We ran r²SCAN on Pb2LaTaO6 in P4/mmm (remark: doubtful) and found that its directionally averaged hole effective mass (harmonic mean) is 0.632 m_e. We ran r2SCAN+rVV10 on ordered Ga0.75Al0.25P0.75As0.25 in Cm and found that its directionally averaged hole effective mass (harmonic mean) is 0.230 m_e. When B3Al2P3As2 in Imm2 is calculated with r²SCAN, the directionally averaged hole effective mass (harmonic mean) is 0.275 m_e. We ran LDA on Pb2ZrTiO6 in I4/m (+1.5% biaxial strain in the (001) plane) and found that its directionally averaged hole effective mass (harmonic mean) is 0.605 m_e, its energy difference ΔE with respect to the unstrained lattice is 5.124 meV/atom and its average in-plane stress (tensile positive) is 4.523 GPa.